Calculated properties

1. aqueous cleavage of the Si-As bond of SiH2(OH)-AsH2 (a cluster model of arsenic-doped silicon) by acid hydrolysis with H3O⁺, 3 further explicit waters, etchant at 1 mol/L, associative path: PBE0-D3(BJ)/SMD//B3LYP-D4 (remark: this method missed its lab check; probably too high, as the hydronium must stay beside the bond) Gibbs energy barrier at 25 °C (largest rise from the reactants or any minimum reached first) 73.9 kJ/mol, log10 of the Eyring rate per bond in s⁻¹ (25 °C, 1 mol/L of etchant) -0.2
2. the aqueous cleavage of the Si-O bond of SiF3-OSiH3 (a cluster model of SiO2) by HF2⁻, 1 further explicit water, etchant at 1 mol/L, an alternative to the lowest path found, associative path: ωB97M-V/SMD//B3LYP-D4 (remark: this method missed its lab check; rough, as a constrained structure stands in for a saddle; with so few waters the barrier may be far off) Gibbs energy barrier at 25 °C (largest rise from the reactants or any minimum reached first) 29.8 kJ/mol